Al$_3$FeTi$_2$(10$\bar{1}$0) (#194), d$_{slab}$ = 4.4 Å by r2SCAN => magnetic moment per atom 0.68 Bohr magnetons per atom
HfMo$_9$Ti$_2$ (#71) by PET-MAD-S 1.6 (machine-learned potential) => polycrystalline shear wave velocity 2.905 km s⁻¹, elastic Debye temperature θ$_D$ 382.0 K
1T-S$_2$Ti (#164), substitutional Bi impurity at the S site, 1 of 18 replaced by vdW-DF2 (remark: doubtful: it includes the strain energy of another functional's geometry) => substitution energy E$_{sub}$ 2.65 eV
Ni$_2$Si$_6$Ti(10$\bar{1}$0) (#164), d$_{slab}$ = 12.8 Å by HSE06 => electron work function 4.91 eV
Cu$_2$FePt$_3$(010) (#65), d$_{slab}$ = 11.7 Å by WC => DOS within ~0.2 eV of E$_F$ 0.648 states/eV per atom, degree of spin polarisation around E$_F$ -35.31 %, maximum local spin moment 3.147 μ_B
Te$_4$Ti$_5$ (#87), substitutional Zr impurity at the Ti site (7-fold site), 1 of 15 replaced by rVV10 => DOS within ~0.4 eV of E$_F$ 0.909 states/eV per atom
BCdLiO$_3$ (#2) by PBEsol => formation enthalpy -1.99 eV/atom
O$_2$Ti-B, substitutional Er impurity at the Ti site (6-fold site), 1 of 12 replaced by r2SCAN0 => calculated E$_{gap}$ (HOMO-LUMO) 3.286 eV, net magnetic moment of the simulation cell (spin only) 4 μ_B, maximum local spin moment 3.640 μ_B
Mg$_2$NiSi(10$\bar{1}$0) (#194), d$_{slab}$ = 7.1 Å by PBEsol => electron work function 3.49 eV
C$_3$N$_2$Ti$_8$(110) (#12), d$_{slab}$ = 10.2 Å by PET-MAD-S 1.6 (machine-learned potential) => γ$_{surf}$ 2.54 J m-2
Cd$_2$S$_2$Te$_3$Zn$_3$(11$\bar{2}$0) (#160), d$_{slab}$ = 8.4 Å by HISS => ionisation energy 6.19 eV
AgCsS$_3$Te(001) (#14), d$_{slab}$ = 12.2 Å by LDA (remark: doubtful: it includes the strain energy of another functional's geometry) => γ$_{surf}$ 0.58 J m-2
LaZrPd2 (P4/mmm), (110) surface, 9.5 Å film by r2SCAN+rVV10 (remark: doubtful) => DOS within ~0.2 eV of E$_F$ 0.848 states/eV per atom
ordered CdS$_{0.5}$Te$_{0.5}$ (#8) by PBEsol0 => calculated energy band gap 1.32 eV
Ga$_2$STe$_2$(100) (#44), d$_{slab}$ = 12.3 Å by HSEsol+SOC => ionisation energy 6.02 eV
Na3AuO2 (P42/mnm), (100) surface, 4.8 Å film by HSE06 => calculated lowest direct bandgap 2.581 eV